Calculated properties

According to r²SCAN, Ba16Ga8TaNb7O48 (space group I4mm, #107) has a mean atomic volume of 13.2 Å3/atom.
At the GGA-PBEsol level, Hf4CN3 (space group P3m1, #156) shows a mean atomic volume of 11.6 Å3/atom.